HSE predicts that Ba$_2$SrIn$_2$As$_4$ [C2/m, No. 12] has a smallest first-neighbour distance of indium of 2.594 angstrom and a first-shell In bond distance (max.) of 2.839 angstrom.
LAK gives Na3MoO4 [I-42m] (on the lattice of Na3CrO4) a calculated bandgap energy of 0.62 eV.
GGA-PBEsol gives Zr$_2$GeAs$_3$ [P-4m2, No. 115] a cell volume per atom of 18.5 Å3/atom.
r2SCAN+D3(BJ) predicts that Sc4Se3Te3 [R-3m] (+1.5% biaxial strain in the (0001) plane, other dimensions held) has an electron effective mass of 0.67 m_0.
HSE predicts that PtTi [C2/m, No. 12] has a calculated bandgap energy of 0.00 eV.
EAM (force field) gives Co$_5$PtCu [I4mm, No. 107] a G$_{VRH}$ of 55.65 GPa, a VRH Young's modulus of 150.6 GPa, a C$_{11}$ of 256.7 GPa, a C$_{12}$ of 102.8 GPa, a C$_{13}$ of 156.3 GPa and a C$_{33}$ of 194.1 GPa.
r²SCAN predicts that Cu$_2$CdSnTe$_4$ [I-42m, No. 121] (+1% uniaxial strain along [110]) has a mean ε$_{trans}$ of -0.298 %.
HSE predicts that Cs$_2$PdS$_2$ [Cmc2$_1$, No. 36] has a first-shell S bond distance (max.) of 2.394 angstrom.
r²SCAN gives Rb$_2$CuAuCl$_2$Br$_4$ [I4/mmm, No. 139] (at 0.5 GPa) (remark: doubtful: two programs disagree under PBEsol) a calculated bandgap energy of 0.39 eV.
DFT-LDA predicts that half-Heusler TiNiGe [F-43m] has an electron effective mass of 0.87 m_0.
MACE-MPA-0 (machine-learned potential) gives MnFe$_4$Pt$_2$Ni [P2/m, No. 10] (P2/m order) a transverse acoustic velocity v$_T$ in polycrystalline form of 2.536 km/s and a Debye temperature Θ$_D$ from the average sound velocity of 358.7 K.
HSE predicts that ordered Hg$_{0.4}$Mg$_{0.6}$Se [R3m, No. 160] has a calculated bandgap energy of 1.03 eV.